According to r²SCAN, AgPtY2 [Fm-3m, no. 225] has a density ρ of 8.99 g/cm^3, an energy relative to competing phases of 36 meV/atom, a cohesive energy Ec of 5.01 eV per atom and a density of states at the Fermi energy of 0.61 per eV per atom. According to r²SCAN+rVV10, cubic zinc telluride has a density ρ of 5.70 g/cm^3, an energy relative to competing phases of -363 meV/atom and a cohesive energy Ec of 2.63 eV per atom. Measurements on it find a density of 5.7 g/cm³ (300 K) and a cohesive energy of 2.25 eV per atom (298 K). According to r²SCAN, Tc2TiW [Fm-3m, no. 225] has a density ρ of 11.91 g/cm^3, an energy relative to competing phases of -130 meV/atom, a cohesive energy Ec of 6.75 eV per atom and a density of states at the Fermi energy of 0.26 per eV per atom. According to r²SCAN, BeO (beryllium oxide) [F-43m, no. 216] has a density ρ of 3.04 g/cm^3, an energy relative to competing phases of 7 meV/atom and a cohesive energy Ec of 6.29 eV per atom. As measured, BeO (P63mc) has a density of 3.025 g/cm³ (given as relative density). As measured, BeO (hexagonal, P63mc) has a cohesive energy of 6.0403 eV per atom (0 K). At the r²SCAN level, GaPSi [P3m1, no. 156] shows a density ρ of 3.53 g/cm^3, an energy relative to competing phases of 22 meV/atom and a cohesive energy Ec of 3.96 eV per atom. At the r²SCAN level, AsCaClO2 [P21/m, no. 11] shows a density ρ of 3.38 g/cm^3, an energy relative to competing phases of 33 meV/atom and a cohesive energy Ec of 4.56 eV per atom. At the r²SCAN+rVV10 level, Rb3AsO4 (rubidium arsenate) [Pnma, no. 62] shows a density ρ of 4.12 g/cm^3, an energy relative to competing phases of -187 meV/atom and a cohesive energy Ec of 4.03 eV per atom. At the r²SCAN level, CaSnAs [Pnma] shows a density ρ of 4.94 g/cm^3, an energy relative to competing phases of 153 meV/atom, a cohesive energy Ec of 3.45 eV per atom and a density of states at the Fermi energy of 0.27 per eV per atom. According to r²SCAN+rVV10, Cl2I2MgTl2 [I4/mmm, no. 139] has a density ρ of 5.81 g/cm^3, an energy relative to competing phases of 30 meV/atom and a cohesive energy Ec of 3.06 eV per atom. According to r²SCAN, GaMgPt [Pnma, no. 62] has a density ρ of 9.53 g/cm^3, an energy relative to competing phases of -27 meV/atom, a cohesive energy Ec of 4.19 eV per atom and a density of states at the Fermi energy of 0.31 per eV per atom. According to r²SCAN, F8Li2PbZr [I-4, no. 82] has a density ρ of 5.15 g/cm^3, an energy relative to competing phases of 11 meV/atom and a cohesive energy Ec of 4.96 eV per atom. At the r²SCAN level, ClF4Rb [P4/m, no. 83] shows a density ρ of 2.78 g/cm^3, an energy relative to competing phases of 32 meV/atom and a cohesive energy Ec of 2.44 eV per atom. At the r²SCAN+rVV10 level, CoIK2O6 [I4/mmm, no. 139] shows a density ρ of 4.93 g/cm^3, an energy relative to competing phases of 128 meV/atom and a cohesive energy Ec of 3.65 eV per atom. At the r²SCAN level, CuO4Pt3 [Pmmm, no. 47] shows a density ρ of 11.91 g/cm^3, an energy relative to competing phases of 87 meV/atom, a cohesive energy Ec of 4.54 eV per atom and a density of states at the Fermi energy of 0.30 per eV per atom. According to r²SCAN+rVV10, CrIS [Pmmn, no. 59] has a density ρ of 4.56 g/cm^3, an energy relative to competing phases of 11 meV/atom and a cohesive energy Ec of 3.62 eV per atom. According to r²SCAN, H2LiPd2 [P-3m1, no. 164] has a density ρ of 7.51 g/cm^3 and a density of states at the Fermi energy of 0.197 per eV per atom. At the r²SCAN level, ZrO2 [Pnma] shows a density ρ of 5.77 g/cm^3 and a cohesive energy Ec of 7.51 eV per atom. In the lab, ZrO2 (monoclinic, P21/c) shows a cohesive energy of 7.562 eV per atom (0 K). In the lab, ZrO2 (phase not stated) shows a density of 6.1 g/cm³ (ceramic, hot isostatically pressed). At the r²SCAN level, MgPt7 [Fm-3m, no. 225] shows a density ρ of 18.96 g/cm^3, an energy relative to competing phases of -18 meV/atom, a cohesive energy Ec of 5.53 eV per atom and a density of states at the Fermi energy of 1.14 per eV per atom. According to r²SCAN, PrCoO3 (praseodymium cobaltite) [R-3c, no. 167] has a density ρ of 7.60 g/cm^3 and an energy relative to competing phases of -45 meV/atom. Experimentally, PrCoO3 (perovskite, Pnma) has a density of 7.575 g/cm³ (from unit-cell volume). At the r²SCAN+rVV10 level, BaCuSF [P4/nmm] shows a density ρ of 5.61 g/cm^3, an energy relative to competing phases of -17 meV/atom and a cohesive energy Ec of 4.90 eV per atom. At the r²SCAN+rVV10 level, AlInNa2Te4 [I-4, no. 82] shows a density ρ of 4.14 g/cm^3, an energy relative to competing phases of 15 meV/atom and a cohesive energy Ec of 3.09 eV per atom. At the PBEsol level, SrZrSe2 [P4/mmm] shows a density ρ of 5.92 g/cm^3 and a density of states at the Fermi energy of 0.63 per eV per atom. At the r²SCAN level, GdH6Ir [F-43m, no. 216] shows a density ρ of 7.13 g/cm^3, an energy relative to competing phases of -139 meV/atom and a cohesive energy Ec of 3.71 eV per atom. At the r²SCAN level, InNaTe2 [I4/mcm, no. 140] shows a density ρ of 5.13 g/cm^3, an energy relative to competing phases of 7 meV/atom and a cohesive energy Ec of 2.75 eV per atom. At the r²SCAN+rVV10 level, Hg3Ta2O2F8 [P-1] shows a density ρ of 7.83 g/cm^3 and a cohesive energy Ec of 4.76 eV per atom. At the r²SCAN+rVV10 level, Cu4Lu3Si4 [Immm, no. 71] shows a density ρ of 8.59 g/cm^3, an energy relative to competing phases of -28 meV/atom, a cohesive energy Ec of 5.18 eV per atom and a density of states at the Fermi energy of 0.19 per eV per atom. According to PBEsol, KNb2O5 [I-4m2] has a density ρ of 5.14 g/cm^3 and a density of states at the Fermi energy of 0.12 per eV per atom. According to r²SCAN, BaF2O2Zr [Cmc21, no. 36] has a density ρ of 5.19 g/cm^3, an energy relative to competing phases of 86 meV/atom and a cohesive energy Ec of 6.40 eV per atom. At the r²SCAN+rVV10 level, GeIrSe [P21/c, no. 14] shows a density ρ of 10.61 g/cm^3, an energy relative to competing phases of -48 meV/atom and a cohesive energy Ec of 5.29 eV per atom. According to r²SCAN+rVV10, RbKSe [P4/nmm] has a density ρ of 3.11 g/cm^3, an energy relative to competing phases of 37 meV/atom and a cohesive energy Ec of 2.75 eV per atom. According to r²SCAN, NiSiSe [P213] has a density ρ of 5.96 g/cm^3 and a cohesive energy Ec of 4.24 eV per atom. At the r²SCAN level, Li3ZrB4H [P-6m2] shows a density ρ of 2.57 g/cm^3, a cohesive energy Ec of 4.67 eV per atom and a density of states at the Fermi energy of 0.092 per eV per atom.